DFT results

At the r²SCAN+D3(BJ) level, a 2D form of WMoSSe3 (Cm) (2 layers) shows a m_h* (harmonic average over directions) of 1.317 m₀.